formula  space group  theory  ΔE_f [eV per atom]
AsP3O4F4  P1  r2SCAN+D3(BJ)  -1.94